First-principles data

Crystal & Method & Remark & Result \\
\hline
non-crystalline Ge$_{35}$Sb$_{31}$Se$_{25}$S$_{9}$ & r²SCAN+rVV10 & a learned potential made the glass & isochoric specific heat capacity from harmonic phonons at 500 K 0.285 J/(g K); isochoric specific heat capacity from harmonic phonons at 600 K 0.287 J/(g K) \\
non-crystalline Al$_{0.8}$Ca$_{0.2}$O$_{1.3}$N$_{0.07}$ & r²SCAN+rVV10 & a learned potential made the glass & isochoric specific heat capacity from harmonic phonons at 100 K 0.251 J/(g K); isochoric specific heat capacity from harmonic phonons at 150 K 0.420 J/(g K); isochoric specific heat capacity from harmonic phonons at 200 K 0.563 J/(g K); isochoric specific heat capacity from harmonic phonons at 250 K 0.679 J/(g K); isochoric specific heat capacity from harmonic phonons at 300 K 0.770 J/(g K); isochoric specific heat capacity from harmonic phonons at 400 K 0.895 J/(g K) \\
non-crystalline Ta$_{2}$O$_{5}$-Al$_{2}$O$_{3}$ (molar ratio 77:23) & r²SCAN+rVV10 & a learned potential made the glass & isochoric specific heat capacity from harmonic phonons at 100 K 0.137 J/(g K); isochoric specific heat capacity from harmonic phonons at 150 K 0.202 J/(g K); isochoric specific heat capacity from harmonic phonons at 200 K 0.253 J/(g K); isochoric specific heat capacity from harmonic phonons at 250 K 0.293 J/(g K); isochoric specific heat capacity from harmonic phonons at 300 K 0.323 J/(g K); isochoric specific heat capacity from harmonic phonons at 400 K 0.365 J/(g K) \\
amorphous Co62B29C9 & r²SCAN & a learned potential made the glass & isochoric specific heat capacity from harmonic phonons at 100 K 0.215 J/(g K); isochoric specific heat capacity from harmonic phonons at 150 K 0.324 J/(g K); isochoric specific heat capacity from harmonic phonons at 200 K 0.399 J/(g K); isochoric specific heat capacity from harmonic phonons at 250 K 0.452 J/(g K); isochoric specific heat capacity from harmonic phonons at 300 K 0.489 J/(g K); isochoric specific heat capacity from harmonic phonons at 400 K 0.535 J/(g K) \\
non-crystalline Te$_{40}$Si$_{36}$As$_{24}$ & r²SCAN+rVV10 & a learned potential made the glass & isochoric specific heat capacity from harmonic phonons at 100 K 0.189 J/(g K); isochoric specific heat capacity from harmonic phonons at 150 K 0.233 J/(g K); isochoric specific heat capacity from harmonic phonons at 200 K 0.260 J/(g K); isochoric specific heat capacity from harmonic phonons at 250 K 0.276 J/(g K); isochoric specific heat capacity from harmonic phonons at 300 K 0.287 J/(g K); isochoric specific heat capacity from harmonic phonons at 400 K 0.298 J/(g K) \\
non-crystalline Ta$_{2}$O$_{5}$-Y$_{2}$O$_{3}$ (molar ratio 78:22) & r²SCAN+rVV10 & a learned potential made the glass & isochoric specific heat capacity from harmonic phonons at 100 K 0.133 J/(g K); isochoric specific heat capacity from harmonic phonons at 150 K 0.197 J/(g K); isochoric specific heat capacity from harmonic phonons at 200 K 0.245 J/(g K); isochoric specific heat capacity from harmonic phonons at 250 K 0.282 J/(g K); isochoric specific heat capacity from harmonic phonons at 300 K 0.309 J/(g K); isochoric specific heat capacity from harmonic phonons at 400 K 0.346 J/(g K) \\
non-crystalline Al$_{2}$O$_{3}$-MgO-ZrO$_{2}$ (molar ratio 66.7:23.3:10) & r²SCAN+rVV10 & a learned potential made the glass & isochoric specific heat capacity from harmonic phonons at 100 K 0.223 J/(g K); isochoric specific heat capacity from harmonic phonons at 150 K 0.391 J/(g K); isochoric specific heat capacity from harmonic phonons at 200 K 0.538 J/(g K); isochoric specific heat capacity from harmonic phonons at 250 K 0.659 J/(g K); isochoric specific heat capacity from harmonic phonons at 300 K 0.753 J/(g K); isochoric specific heat capacity from harmonic phonons at 400 K 0.882 J/(g K) \\
non-crystalline Si$_{0.57}$Al$_{0.23}$B$_{0.12}$Ba$_{0.08}$O$_{0.73}$N$_{0.68}$ & r²SCAN+rVV10 & a learned potential made the glass & isochoric specific heat capacity from harmonic phonons at 100 K 0.204 J/(g K); isochoric specific heat capacity from harmonic phonons at 150 K 0.335 J/(g K); isochoric specific heat capacity from harmonic phonons at 200 K 0.452 J/(g K); isochoric specific heat capacity from harmonic phonons at 250 K 0.552 J/(g K); isochoric specific heat capacity from harmonic phonons at 300 K 0.636 J/(g K); isochoric specific heat capacity from harmonic phonons at 400 K 0.762 J/(g K) \\
amorphous Ta63Si24La13 oxide & r²SCAN+rVV10 & a learned potential made the glass & isochoric specific heat capacity from harmonic phonons at 500 K 0.399 J/(g K); isochoric specific heat capacity from harmonic phonons at 600 K 0.416 J/(g K) \\
a-Co$_{86}$Zr$_{8}$B$_{6}$ & r²SCAN & a learned potential made the glass & isochoric specific heat capacity from harmonic phonons at 500 K 0.410 J/(g K); isochoric specific heat capacity from harmonic phonons at 600 K 0.415 J/(g K) \\
non-crystalline SnO$_{2}$-Ga$_{2}$O$_{3}$-Al$_{2}$O$_{3}$ (molar ratio 57.1:25.7:17.1) & r²SCAN+rVV10 & a learned potential made the glass & isochoric specific heat capacity from harmonic phonons at 100 K 0.175 J/(g K); isochoric specific heat capacity from harmonic phonons at 150 K 0.272 J/(g K); isochoric specific heat capacity from harmonic phonons at 200 K 0.351 J/(g K); isochoric specific heat capacity from harmonic phonons at 250 K 0.412 J/(g K); isochoric specific heat capacity from harmonic phonons at 300 K 0.458 J/(g K); isochoric specific heat capacity from harmonic phonons at 400 K 0.519 J/(g K) \\
a-Fe$_{53}$Co$_{33}$Y$_{14}$ & r²SCAN & a learned potential made the glass & isochoric specific heat capacity from harmonic phonons at 100 K 0.240 J/(g K); isochoric specific heat capacity from harmonic phonons at 150 K 0.313 J/(g K); isochoric specific heat capacity from harmonic phonons at 200 K 0.348 J/(g K); isochoric specific heat capacity from harmonic phonons at 250 K 0.367 J/(g K); isochoric specific heat capacity from harmonic phonons at 300 K 0.378 J/(g K); isochoric specific heat capacity from harmonic phonons at 400 K 0.389 J/(g K) \\
non-crystalline HfO$_{2}$-Al$_{2}$O$_{3}$ (molar ratio 83.7:16.3) & r²SCAN+rVV10 & a learned potential made the glass & isochoric specific heat capacity from harmonic phonons at 100 K 0.122 J/(g K); isochoric specific heat capacity from harmonic phonons at 150 K 0.187 J/(g K); isochoric specific heat capacity from harmonic phonons at 200 K 0.241 J/(g K); isochoric specific heat capacity from harmonic phonons at 250 K 0.283 J/(g K); isochoric specific heat capacity from harmonic phonons at 300 K 0.314 J/(g K); isochoric specific heat capacity from harmonic phonons at 400 K 0.355 J/(g K) \\
non-crystalline Se$_{67}$As$_{17}$Ge$_{16}$ & r²SCAN+rVV10 & a learned potential made the glass & isochoric specific heat capacity from harmonic phonons at 100 K 0.220 J/(g K); isochoric specific heat capacity from harmonic phonons at 150 K 0.264 J/(g K); isochoric specific heat capacity from harmonic phonons at 200 K 0.286 J/(g K); isochoric specific heat capacity from harmonic phonons at 250 K 0.298 J/(g K); isochoric specific heat capacity from harmonic phonons at 300 K 0.305 J/(g K); isochoric specific heat capacity from harmonic phonons at 400 K 0.313 J/(g K) \\
non-crystalline Ta$_{2}$O$_{5}$-BaO (molar ratio 47.1:52.9) & r²SCAN+rVV10 & a learned potential made the glass & isochoric specific heat capacity from harmonic phonons at 100 K 0.146 J/(g K); isochoric specific heat capacity from harmonic phonons at 150 K 0.198 J/(g K); isochoric specific heat capacity from harmonic phonons at 200 K 0.238 J/(g K); isochoric specific heat capacity from harmonic phonons at 250 K 0.267 J/(g K); isochoric specific heat capacity from harmonic phonons at 300 K 0.289 J/(g K); isochoric specific heat capacity from harmonic phonons at 400 K 0.318 J/(g K) \\
non-crystalline C$_{45}$Si$_{55}$ (2.680 g/cc) & r²SCAN+rVV10 & a learned potential made the glass & isochoric specific heat capacity from harmonic phonons at 500 K 0.990 J/(g K); isochoric specific heat capacity from harmonic phonons at 600 K 1.05 J/(g K) \\
non-crystalline Al$_{2}$O$_{3}$-HfO$_{2}$-TiO$_{2}$ (molar ratio 31.6:43.4:25) & r²SCAN+rVV10 & a learned potential made the glass & isochoric specific heat capacity from harmonic phonons at 500 K 0.545 J/(g K); isochoric specific heat capacity from harmonic phonons at 600 K 0.569 J/(g K) \\
amorphous Hf78Si22 oxide & r²SCAN+rVV10 & a learned potential made the glass & isochoric specific heat capacity from harmonic phonons at 100 K 0.126 J/(g K); isochoric specific heat capacity from harmonic phonons at 150 K 0.187 J/(g K); isochoric specific heat capacity from harmonic phonons at 200 K 0.236 J/(g K); isochoric specific heat capacity from harmonic phonons at 250 K 0.274 J/(g K); isochoric specific heat capacity from harmonic phonons at 300 K 0.304 J/(g K); isochoric specific heat capacity from harmonic phonons at 400 K 0.343 J/(g K) \\
a-Co$_{75}$P$_{25}$ & r²SCAN & a learned potential made the glass & isochoric specific heat capacity from harmonic phonons at 500 K 0.460 J/(g K); isochoric specific heat capacity from harmonic phonons at 600 K 0.466 J/(g K) \\
amorphous Ni56Ta28P16 & r²SCAN & a learned potential made the glass & isochoric specific heat capacity from harmonic phonons at 500 K 0.273 J/(g K); isochoric specific heat capacity from harmonic phonons at 600 K 0.276 J/(g K) \\
non-crystalline Hf$_{0.85}$Lu$_{0.09}$Si$_{0.06}$O$_{0.78}$N$_{0.78}$ & r²SCAN+rVV10 & a learned potential made the glass & isochoric specific heat capacity from harmonic phonons at 500 K 0.294 J/(g K); isochoric specific heat capacity from harmonic phonons at 600 K 0.305 J/(g K) \\
non-crystalline HfO$_{2}$-ZrO$_{2}$-Al$_{2}$O$_{3}$ (molar ratio 69.8:26:4.2) & r²SCAN+rVV10 & a learned potential made the glass & isochoric specific heat capacity from harmonic phonons at 100 K 0.127 J/(g K); isochoric specific heat capacity from harmonic phonons at 150 K 0.193 J/(g K); isochoric specific heat capacity from harmonic phonons at 200 K 0.246 J/(g K); isochoric specific heat capacity from harmonic phonons at 250 K 0.285 J/(g K); isochoric specific heat capacity from harmonic phonons at 300 K 0.315 J/(g K); isochoric specific heat capacity from harmonic phonons at 400 K 0.352 J/(g K) \\
amorphous Ta59Y22La19 oxide & r²SCAN+rVV10 & a learned potential made the glass & isochoric specific heat capacity from harmonic phonons at 100 K 0.142 J/(g K); isochoric specific heat capacity from harmonic phonons at 150 K 0.205 J/(g K); isochoric specific heat capacity from harmonic phonons at 200 K 0.253 J/(g K); isochoric specific heat capacity from harmonic phonons at 250 K 0.289 J/(g K); isochoric specific heat capacity from harmonic phonons at 300 K 0.315 J/(g K); isochoric specific heat capacity from harmonic phonons at 400 K 0.349 J/(g K) \\
a-Fe$_{76}$B$_{16}$Si$_{8}$ & r²SCAN & a learned potential made the glass & isochoric specific heat capacity from harmonic phonons at 100 K 0.232 J/(g K); isochoric specific heat capacity from harmonic phonons at 150 K 0.336 J/(g K); isochoric specific heat capacity from harmonic phonons at 200 K 0.399 J/(g K); isochoric specific heat capacity from harmonic phonons at 250 K 0.438 J/(g K); isochoric specific heat capacity from harmonic phonons at 300 K 0.463 J/(g K); isochoric specific heat capacity from harmonic phonons at 400 K 0.492 J/(g K) \\